{"formula": "SnGe3Te4", "sg": "No. 160", "xc": "r²SCAN+rVV10", "electric field gradient (EFG) Vzz at tin nuclei [×10²¹ V/m²]": -1.20, "quadrupole asymmetry parameter for tin": 0.00, "electric field gradient (EFG) Vzz at germanium nuclei [×10²¹ V/m²]": -1.93, "quadrupole asymmetry parameter for germanium": 0.05, "modulus of the germanium nuclear quadrupole coupling e²Qq/h [MHz]": 9.16, "highest-frequency Ge NQR line [MHz]": 1.53}
{"formula": "GdCu4Ag", "sg": "No. 216", "xc": "r2SCAN meta-GGA", "calculated density [g/cm³]": 9.58}
{"formula": "Mn3Fe", "sg": "No. 63", "xc": "r2SCAN meta-GGA", "minimum Mn–Fe interatomic distance [Å]": 2.52, "Mn–Mn nearest-neighbor distance [Å]": 2.54}
{"formula": "Pd9PtCu2", "sg": "P4/mmm", "xc": "r2SCAN meta-GGA", "density of states at the Fermi level [per eV per atom]": 1.33}
{"formula": "C14H14CoO7", "sg": "C2/c", "xc": "r²SCAN+rVV10", "electric field gradient (EFG) Vzz at cobalt nuclei [×10²¹ V/m²]": 11.3, "quadrupole asymmetry parameter for cobalt": 0.75, "modulus of the cobalt nuclear quadrupole coupling e²Qq/h [MHz]": 114, "highest-frequency Co NQR line [MHz]": 23.0}
{"formula": "HfNi11P", "sg": "No. 12", "xc": "r2SCAN meta-GGA", "saturation magnetization [T]": 0.29, "spin polarization at EF [%]": -55}
{"formula": "Zr2MoGe2", "sg": "No. 127", "xc": "r2SCAN meta-GGA", "Ge–Ge nearest-neighbor distance [Å]": 2.54, "minimum Mo–Ge interatomic distance [Å]": 2.67, "minimum Zr–Ge interatomic distance [Å]": 2.69}
{"formula": "Mg2Pd8Al", "sg": "C2/m", "xc": "r2SCAN meta-GGA", "avg. Im ε_inter for λ from 800 to 2500 nm": 39}
{"formula": "Na2MnNp2S6", "sg": "No. 12", "xc": "r2SCAN meta-GGA", "me* [m₀]": 30.00}
{"formula": "Zr5InSb2", "sg": "No. 140", "xc": "r2SCAN meta-GGA", "mean atoms-in-molecules (AIM) basin volume for Zr [Å³]": 18.1, "mean atoms-in-molecules (AIM) basin volume for In [Å³]": 26.0, "mean atoms-in-molecules (AIM) basin volume for Sb [Å³]": 30.9}
{"formula": "Mg3In11", "sg": "No. 71", "xc": "r2SCAN meta-GGA", "intraband plasma frequency [eV]": 6.06, "RMS Fermi velocity [×10⁵ m/s]": 9.55, "interconnect figure of merit ρλ [×10⁻¹⁶ Ω m²]": 13.7, "minimum unscreened plasma frequency [eV]": 4.90, "ωp,max [eV]": 6.63, "ρλ product along the best axis [×10⁻¹⁶ Ω m²]": 11.8}
{"formula": "V7Ir6", "sg": "No. 166", "xc": "r2SCAN meta-GGA", "V–V nearest-neighbor distance [Å]": 2.14, "minimum V–Ir interatomic distance [Å]": 2.48}
{"formula": "Cs2NpSe4", "sg": "I4/mmm", "xc": "r²SCAN+rVV10", "saturation magnetization [T]": 0.045, "spin polarization at EF [%]": 100}
{"formula": "Sc3AgC", "sg": "No. 167", "xc": "r2SCAN meta-GGA", "minimum Sc–C interatomic distance [Å]": 2.28, "minimum Sc–Ag interatomic distance [Å]": 2.83}
{"formula": "TaNi2Te2S", "sg": "P21/m", "xc": "r²SCAN+rVV10", "reflectance at a wavelength of 450 nm [%]": 42, "reflectance at a wavelength of 550 nm [%]": 41, "reflectance at a wavelength of 633 nm [%]": 41, "reflectance at a wavelength of 650 nm [%]": 41}
{"formula": "Nb3AuN", "sg": "No. 63", "xc": "r2SCAN meta-GGA", "interband part of Im ε(ω) at a photon energy of 0.5 eV": 69, "interband part of Im ε(ω) at a photon energy of 0.75 eV": 52, "interband part of Im ε(ω) at a photon energy of 1 eV": 38, "interband part of Im ε(ω) at a photon energy of 1.25 eV": 37, "interband part of Im ε(ω) at a photon energy of 1.5 eV": 31, "interband part of Im ε(ω) at a photon energy of 2 eV": 26}
{"formula": "C14H15ClN2O2S", "sg": "No. 2", "xc": "r²SCAN+rVV10", "average net Bader charge per C atom [e]": 0.26, "average net Bader charge per H atom [e]": 0.11, "average net Bader charge per O atom [e]": -1.20, "average net Bader charge per N atom [e]": -1.30, "average net Bader charge per S atom [e]": -0.06, "average net Bader charge per Cl atom [e]": -0.26}
{"formula": "Sc3Ni7B2", "sg": "No. 194", "xc": "r2SCAN meta-GGA", "unscreened free-carrier plasma energy ħω_p [eV]": 3.11, "minimum unscreened plasma energy over polarizations [eV]": 2.64, "position of the lowest plasmon resonance [eV]": 9.86, "localized surface plasmon resonance quality factor −ε1/ε2 at 633 nm": 0.31, "solar-weighted absorptance of an optically thick sample [%]": 38, "daylight transmittance of a 10 nm film [%]": 24}
{"formula": "NiRh4Ir2Pt2", "sg": "No. 12", "xc": "r2SCAN meta-GGA", "intraband plasma frequency [eV]": 3.72, "RMS Fermi velocity [×10⁵ m/s]": 2.54, "interconnect figure of merit ρλ [×10⁻¹⁶ Ω m²]": 10.1, "minimum unscreened plasma frequency [eV]": 3.18, "ωp,max [eV]": 4.11, "ρλ product along the best axis [×10⁻¹⁶ Ω m²]": 8.88}
{"formula": "K3V(O2)4", "sg": "I-42m", "xc": "r²SCAN + spin-orbit coupling", "valence-band spin splitting [meV]": 0.00, "conduction-band spin splitting [meV]": 0.00}
{"formula": "Cu2VGe", "sg": "No. 123", "xc": "r2SCAN meta-GGA", "shear elastic modulus [GPa]": 72.0, "elastic modulus (E) [GPa]": 183, "Poisson's ratio": 0.27, "calculated density [g/cm³]": 8.06, "modulus of hydrostatic compression [GPa]": 135, "Ranganathan–Ostoja-Starzewski anisotropy index": 0.55}
{"formula": "NpCl6", "sg": "R-3", "xc": "r²SCAN+rVV10", "mh (∥ ab) [m₀]": 3.4}
{"formula": "Na2TmSbTe4", "sg": "No. 10", "xc": "r²SCAN+rVV10", "remark": "4f levels left out", "calculated lowest direct bandgap [eV]": 1.45, "calculated Eg (with SOC) [eV]": 1.13, "calculated minimum direct band gap with spin-orbit coupling [eV]": 1.27}
{"formula": "Ni3PS", "sg": "P21/m", "xc": "r2SCAN meta-GGA", "maximum ρλ over the transport axes [×10⁻¹⁶ Ω m²]": 20.2}
{"formula": "Tl2Zr(AsO4)2", "sg": "No. 147", "xc": "r2SCAN meta-GGA", "me* in the ab plane [m₀]": 0.67, "electron effective mass along [001] [m₀]": 0.98}
{"formula": "Fe2RhPt2", "sg": "No. 12", "xc": "r2SCAN meta-GGA", "second-order elastic constant C11 [GPa]": 312, "second-order elastic constant C12 [GPa]": 212, "second-order elastic constant C13 [GPa]": 141, "second-order elastic constant C22 [GPa]": 292, "second-order elastic constant C23 [GPa]": 172, "second-order elastic constant C33 [GPa]": 349}
{"formula": "NaPd(SO4)2", "sg": "No. 12", "xc": "r2SCAN meta-GGA", "electric field gradient (EFG) Vzz at sodium nuclei [×10²¹ V/m²]": 0.85, "quadrupole asymmetry parameter for sodium": 0.94, "modulus of the sodium nuclear quadrupole coupling e²Qq/h [MHz]": 2.13, "highest-frequency Na NQR line [MHz]": 1.21, "electric field gradient (EFG) Vzz at sulfur nuclei [×10²¹ V/m²]": -3.34, "quadrupole asymmetry parameter for sulfur": 0.44}
{"formula": "TaNbW4", "sg": "C2/m", "xc": "r2SCAN meta-GGA", "enthalpy of formation [eV per atom]": -0.1}
{"formula": "La3Au2Ge4", "sg": "C2/m", "xc": "r2SCAN meta-GGA", "number of electrons in occupied 5d states per La atom": 2.1, "occupied La 5d band centre relative to EF [eV]": -2.50, "number of electrons in occupied 4f states per La atom": 0.2, "occupied La 4f band centre relative to EF [eV]": -2.00, "number of electrons in occupied 5d states per Au atom": 9.5, "occupied Au 5d band centre relative to EF [eV]": -5.37}
{"formula": "KTlSO4", "sg": "No. 11", "xc": "r2SCAN meta-GGA", "electron DOS mass mde [m₀]": 2.0, "Nc at room temperature [cm^-3]": 7e+19, "energy separation to the next conduction band [eV]": 0.23, "hole effective mass [m₀]": 6.4, "m*_DOS,h [m₀]": 8.1, "NV (300 K) [cm^-3]": 5.8e+20}
{"formula": "LaScO2Se", "sg": "No. 63", "xc": "HSE06 hybrid DFT", "calculated lowest direct bandgap [eV]": 3.19, "calculated Eg (with SOC) [eV]": 2.97, "calculated minimum direct band gap with spin-orbit coupling [eV]": 3.09}
{"formula": "C10H15N3OS", "sg": "No. 2", "xc": "r²SCAN+rVV10", "splitting of the top two valence bands [eV]": 0.10}